Computed values

r²SCAN predicts that VCu4Al (space group #216) has a theoretical density of 7.14 g/cc, an atomization energy per atom of 3.99 eV/atom and an electronic density of states at the Fermi level N(E_F) of 0.27 per eV per atom.

r²SCAN gives PdBr2 (space group R-3m) a formation energy per atom of -0.36 eV/atom. Measurements on PdBr2 (P21/c) find a formation enthalpy of -104.6 kJ/mol (single crystal, 298 K).

HSE06 predicts that NaSiBO4 (space group I-4) has a theoretical E_gap of 7.84 eV.

r²SCAN gives BaLa2S4 (space group #63) a theoretical density of 4.37 g/cc, an E_hull (compound itself excluded from the hull) of 29 meV atom⁻¹ and an atomization energy per atom of 5.58 eV/atom. When BaLa2S4 (Th3P4 type, I-43d) is measured, the density is 5.09 g/cm³ (X-ray density).

a learned potential, at 300 K with vibrations, on a structure that the potential relaxed and DFT didn't predicts that MgHgTe2 (space group #122) has a finite-temperature volume V at 300 K (MLIP, vibrations included) of 33.42 Å³ per atom.

HSEsol predicts that BaZnSi2Te6 (space group #1) has a theoretical minimum direct energy gap of 2.11 eV and a theoretical density of 5.29 g/cc.

HSE06 predicts that CdPt3O6 (space group Cmmm) has a theoretical E_gap of 1.25 eV.

r2SCAN+rVV10 gives KNaZnGe (space group #59) a volume per atom of 26.6 Å³ per atom.

r2SCAN+U predicts that CoS2O6 (space group #148) has a formation energy per atom of -1.40 eV/atom.

r²SCAN predicts that CsPd3Tl2Pb3 (space group P3m1) has a magnetic moment of 0.00 μB per atom.

r²SCAN predicts that Li2AlRhO4 (space group #12) has a volume per atom of 8.7 Å³ per atom.

r²SCAN gives Na2CdO2 (space group #14) a magnetic moment of 0.00 μB per atom.